{"formula": "NH2NH on Cl/Mo(321) at an Cl precoverage of 7.2 atoms/nm²", "case": "supercell area of 1.11 nm²", "xc": "r²SCAN+rVV10//rev-vdW-DF2", "remark": "the same calculation in rev-vdW-DF2 missed its lab check on clean surfaces", "formation energy with NH3(g) and H2(g) as reference states [eV]": 0.20, "coverage-induced change in adsorption energy from the clean surface (positive if weaker) [eV]": 0.55}
{"formula": "interstitial Cl in amorphous In-Ga-Zn oxide (In:Ga:Zn = 4:1:1)", "case": "at a site where it rests at charge -1 as a chloride ion, with Cl bonded to Zn at 2.40 Å, In at 2.55 Å, In at 2.78 Å, In at 2.98 Å, Fermi level at the conduction band minimum, against ½Cl2", "xc": "HSE06", "remark": "a learned potential made the glass; not checked against measurements; one site in one model; includes a lasting rearrangement of the glass", "defect formation energy E^f[X^q] for q = -1 [eV]": -0.10}
{"formula": "Ir(cod)Cp adsorbed on Ir(211) precovered with 7.7 NH per nm²", "case": "1.82 nm² cell, cod: 1,5-cyclooctadiene", "xc": "rev-vdW-DF2", "remark": "this method missed its lab check on clean surfaces", "formation energy (against Ir(cod)Cp(g)) [eV]": -1.06, "coverage-induced change in adsorption energy from the clean surface (positive if weaker) [eV]": 2.93}
{"formula": "SiH2CH3 adsorbed on Si-terminated tetragonal MoSi2(112) precovered with 1.8 C6H6 per nm²", "case": "supercell area of 1.65 nm²", "xc": "r²SCAN+rVV10//rev-vdW-DF2", "remark": "the same calculation in rev-vdW-DF2 missed its lab check on clean surfaces", "formation energy referenced to gas-phase CH4, SiH4 and H2 [eV]": -0.45}
{"formula": "O_i near the a-Al2O3/a-InGa3Zn2O8 interface", "case": "0.9 Å into the amorphous InGa3Zn2O8 from interface 2, bonded to 1 Al + 1 Ga + 1 O at charge +2, bonded to 1 Ga + 1 In + 1 Zn at charge -2, Fermi level at the VBM of amorphous InGa3Zn2O8, against O2 molecules", "xc": "r2SCAN", "remark": "one site in one model; the defect moves or rebonds away from this site; not checked against measurements", "E^f (q = +1) [eV]": 0.94}
{"formula": "CH3C(O)2CHC(CH)O/Rh(100)", "xc": "RPBE//rev-vdW-DF2", "remark": "the same calculation in rev-vdW-DF2 missed its lab check", "formation energy referenced to gas-phase CH4, H2O and H2 [eV]": 8.18}
{"formula": "B on Si's site near the interface of SiO2 on Si(001) (model 3)", "case": "1.5 Å into the amorphous SiO2 from interface 2, at a site bonded to 4 O, Fermi level at the VBM of Si, against α-rhombohedral B and Si", "xc": "HSE06", "remark": "one site in one model; not checked against measurements", "E^f (q = -1) [eV]": 2.86}
{"formula": "Pt(PF3)3 adsorbed on Pt(111)", "xc": "optB88-vdW//rev-vdW-DF2", "remark": "the same calculation in rev-vdW-DF2 missed its lab check; some starts fell apart, so it may be short-lived", "ΔEf [Pt(s), HF(g), PH3(g), H2(g) reference] [eV]": -7.83}